B3LYP-D4/C-PCM gives the second intermediate in the aqueous cleavage of the Ge-N bond of GeF3-NHGe(OH)3 (a cluster model of the oxidised surface of a nitride of Ge) by HF with H3O⁺ (3 further explicit waters, etchant at 1 mol/L, its parts already together, associative path; at this point: adduct) a Ge-N distance (bond to the leaving group) of 2.031 Å, a Ge-O distance (new bond) of 1.797 Å and an angle between the new bond and the bond to the leaving group of 90 degrees. DFT (PBEsol) gives the band of the bend of OH bonded to two Zn (mixed with the bend of OH bonded to Ga; bend of OH bonded to Al and Zn; the higher in wavenumber of 2 such; one mode per cell) at the reacting site after the step O-AlCl2* + H2O → O-AlCl(OH)* + HCl (earlier: AlCl3 monomer binds at O-H and loses Cl as HCl) on amorphous InGaZnO4 with 6.9 OH per nm² (1.2 nm² cell) (remark: not checked against measurements; one small patch, and a learned potential made the glass; the product may have lower forms; rough, from few k-points) an infrared intensity (per cell, summed over both in-plane directions) of 23 km/mol. r2SCAN on r2SCAN+rVV10 geometries predicts that a Si atom (bonded to C and 3 Cl) of intact adsorbed SiMeCl3 on clean Ru(0001) surface (at a coverage of 0.99/nm²) (remark: at best metastable, as a reacted form is lower) has a Bader charge of Si (ground state) of 2.82 e, a Bader charge of Si (with the core hole, counting its charge) of 1.86 e and an adsorbate's gain of Bader electrons with the core hole (which overstates the charge transfer) of 0.75. DFT (r2SCAN) predicts that interstitial O in HfO2 (Pca21) (net spin 0 μB at charge 0 and 1 μB at charge -1) (remark: one charge is never the lowest (negative U)) has a mass-weighted displacement ΔQ between the charge states (0/-1) of 4.15 amu^½ Å and a largest displacement of an atom between the charge states (0/-1) of 0.40 Å. rev-vdW-DF2 predicts that the band of the rock of CH3 bonded to Si (the highest in wavenumber of 3 such; 2 modes per cell) at the reacting site after the step O-H* + SiMe3(OMe) → O-SiMe2(OMe)* + CH4 on a-SiO2 with 4.1 surface OH sites per nm² (simulation cell of 1.5 nm²) (remark: such values missed their lab check in r2SCAN+rVV10; one small patch, and a learned potential made the glass; the product may have lower forms) has a harmonic wavenumber (intensity-weighted mean) of 835 cm-1. DD-r2SCAN predicts that a Li substitutional on Al paired with a Li substitutional on Al in wurtzite aluminum nitride (lowest-energy configuration for each charge state) (remark: the pair may not be bound; not checked against measurements) has a lowest principal value of the elastic dipole (positive if it expands the crystal) (charge -2, Fermi level at the valence band top) of -4.3 eV, a middle principal value of the elastic dipole (positive if it expands the crystal) (charge -2, Fermi level at the valence band top) of 18.1 eV and a highest principal value of the elastic dipole (positive if it expands the crystal) (charge -2, Fermi level at the valence band top) of 21.3 eV. DFT (r2SCAN) gives P(i) migration in tetragonal niobium trialuminide (I4/mmm) (highest TS for 3D diffusion, P coordination: 4 Al + 2 Nb, off-lattice host Al) a vibrational energy ħω of P in the fixed host (lower of two modes across the path) of 39 meV and a vibrational energy ħω of P in the fixed host (higher of two modes across the path) of 58 meV. hybrid DFT (HSE06) predicts that a Re substitutional on Al in alpha-aluminum oxide (R-3c) (charge +1, spin 3/2, about C3 symmetry, nucleus: Al with 6 O at 1.85 to 1.98 Å, 3.53 Å from the atom with the most spin, mean of 3 alike) (remark: the isotropic part lacks core polarization) has a principal ²⁷Al hyperfine value (smallest in size) of 2.77 MHz, a principal ²⁷Al hyperfine value (middle in size) of 2.85 MHz and a principal ²⁷Al hyperfine value (largest in size) of 4.71 MHz. DFT (r2SCAN) predicts that an O atom (bonded to 2 In and 2 Zn; 3.72 Å from the defect) at an O vacancy (charge 0; the missing O was bonded to 1 In and 2 Ga; nearest metals In at 1.6 Å, Ga at 1.8 Å, Ga at 2.1 Å, In at 2.9 Å and In at 3.6 Å) in amorphous 2:3:1 indium-gallium-zinc oxide (remark: not checked against measurements; a learned potential made the glass; with the core hole its sign may differ) has an initial-state O 1s binding-energy shift (relative to its element's mean in the defect-free film) of -0.10 eV and an initial-state O 1s binding-energy shift (relative to the same atom without the defect) of -0.04 eV. LAK on r2SCAN geometries predicts that an O atom (bonded to 1 In and 3 Zn; 3.48 Å from the defect) at an O vacancy (charge 0; the missing O was bonded to 1 In and 2 Zn; nearest metals Zn at 1.7 Å, In at 1.8 Å, Zn at 2.4 Å, In at 3.5 Å and In at 3.5 Å) in amorphous In-Zn oxide (In:Zn = 2:1) (remark: such values missed their lab check; a learned potential made the glass; includes a lasting rearrangement of the glass) has a quadrupole coupling C_Q of ¹⁷O of -3.32 MHz. r2SCAN+rVV10 + transition-state theory with a kT/h prefactor gives an O vacancy near the interface of amorphous HfO2 on single-layer WS2 (1.6 Å into the amorphous HfO2 from interface 2, total charge +1, reaction: H in the O vacancy → the vacancy + H on a nearby anion) (remark: one path at one site in one model; may include a change elsewhere in the stack; not checked against measurements) a log10 of the zero-point-corrected forward rate per second (at 125 °C) of -19.6 and a log10 of the zero-point-corrected forward rate per second (at 400 °C) of -6.1. DFT (r2SCAN) predicts that the recoil ejection of H from the surface of hydrogen-terminated silicon (110) surface (one H per topmost atom) after uptake of 4.8 HCl per square nanometer (H coordinated to 1 Si of the surface, topmost atom 0.81 Å higher, H kicked straight out along the normal, lateral cell area 1.25 nm², 0 K) (remark: Bader's method divides the host's own bonds unreliably) has a mean Bader charge of the Si bonded to it (before the kick) of 1.98 e. DFT (r2SCAN) gives an O atom (bonded to 1 In, 1 Ga and 1 Zn; 3.12 Å from the defect) at an O vacancy (charge 0; the missing O was bonded to 1 In and 2 Ga; nearest metals Ga at 1.5 Å, Ga at 1.6 Å, In at 2.3 Å, Zn at 2.9 Å and Zn at 2.9 Å) in amorphous 1:2:1 indium-gallium-zinc oxide (remark: not checked against measurements; a learned potential made the glass; with the core hole its sign may differ) an initial-state O 1s binding-energy shift (relative to its element's mean in the defect-free film) of -0.15 eV and an initial-state O 1s binding-energy shift (relative to the same atom without the defect) of -0.20 eV. optB88-vdW on rev-vdW-DF2 geometries gives an ordered monolayer of the amine C12H27N (R-NH2 → RNH2*, R = dodecyl) on bare tetragonal SrTiO3(001), SrO-ended (3.3 molecules per nm², 1 per cell) (remark: this kind of calculation missed its lab check; such changes were mostly too negative) a change in work function on coating (the step in the vacuum level, with no band bending) of 0.19 eV. DD-r2SCAN predicts that interstitial O in HfZrO4 (Pc) (net spin 0 μB at charge +2 and 1 μB at charge +1, in a metastable form at charge +2) (remark: one charge is never the lowest (negative U); the host itself traps this carrier about as well) has a transition level above valence band (+2/+1) of 0.58 eV and a transition level below conduction band (+2/+1) of 5.75 eV. HSE06 on r2SCAN geometries predicts that As substituting for Si at the C-core basal-plane 90° Shockley partial in hexagonal silicon carbide (P63mc) (4H polytype, Burgers vector 1/3⟨1-100⟩, line along ⟨11-20⟩, glide plane (0001), core structure: glide set, with the single-period reconstruction, one defect per 12.3 Å of line) (remark: the same calculation in r2SCAN missed its lab check in Si; the clean core has a lower form, which was corrected for) has a binding energy to the dislocation (positive if they attract, charge +1) of 0.25 eV. harmonic transition-state theory on r2SCAN+rVV10//rev-vdW-DF2 predicts that the reaction CHOH* → CH* + OH* on Ir(100) (remark: the same calculation in rev-vdW-DF2 missed its lab check on barriers) has a log10 of the forward rate constant in s⁻¹ (200 °C) of 9.0, a log10 of the forward rate constant in s⁻¹ (300 °C) of 9.6, a log10 of the forward rate constant in s⁻¹ (400 °C) of 10.0 and a log10 of the backward rate constant in s⁻¹ (300 °C, per site at unit coverages) of 0.4. HSE06 on r2SCAN geometries gives an O atom (bonded to 2 Ga and 1 Zn; 3.03 Å from the defect) at interstitial H (charge +1; as a hydroxyl; nearest metals Ga at 2.2 Å, Ga at 2.4 Å, Ga at 2.6 Å, Ga at 3.1 Å and Zn at 3.3 Å) in non-crystalline Ga-Zn oxide of metal composition Ga:Zn = 2:1 (remark: such values missed their lab check; a learned potential made the glass) a quadrupole coupling C_Q of ¹⁷O of 5.15 MHz. DFT (r2SCAN) predicts that O_i defect in amorphous In-Zn oxide, cation ratio In:Zn = 1:3 (at a site where it rests at charge 0 as a peroxide ion, with O bonded to Zn at 1.94 Å, Zn at 2.09 Å, In at 2.42 Å, and O bonded to Zn at 2.01 Å, In at 2.16 Å, Zn at 2.50 Å) (remark: a learned potential made the glass; not checked against measurements, and a related check on crystals missed; a single hole may be bound too weakly; one site in one model) has an effective correlation energy U of -0.12 eV. RPBE//rev-vdW-DF2 gives the reaction Mo((CH3)3CN)2Cl2* → Mo(CH3C(CH2)(CH3)N)((CH3)3CN)Cl2* + H* on Mo(110) precovered with 3.4 C2H5 per nm² (1.75 nm² cell) (remark: it may split as it lands) an activation barrier from the adsorbed reactant of 1.41 eV. DFT (r2SCAN) gives Li diffusing by the vacancy mechanism in cubic nickel disilicide (Fm-3m) (replacing silicon, with a silicon-site vacancy as its partner) (remark: not checked against measurements; may not be converged with the cell's size) a solute-vacancy binding energy (positive if they attract) of -0.22 eV. HSE06 on r2SCAN+rVV10 geometries gives a free-standing (100) slab of antipolar orthorhombic (Pbca) ZrO2 with 6 cation layers (orientation given for a 10.1 × 5.3 × 5.1 Å bulk cell, top and bottom each with 2 × (O exchanged for 2 F) per 27 Å²) (remark: not checked against measurements; the bare film is only metastable) an energy change from the bare film (per O replaced by 2 F, taking up HF and giving off H2O, negative if favorable) of -2.328 eV and a change in ionisation energy from the bare film (from the bulk band edge, mean of both faces) of 0.33 eV. r2SCAN+rVV10 on rescaled rev-vdW-DF2 geometries gives F migration at W(110) (toward the bulk) (F areal density 1.8 nm⁻², from the energetically preferred site in the top 2.15 Å to that 2.15–4.3 Å below the surface) (remark: not checked against measurements; not the effective barrier, as the route passes a lower minimum that would trap the atom) an energy of the saddle point relative to the starting site (without zero-point energy) of 1.54 eV.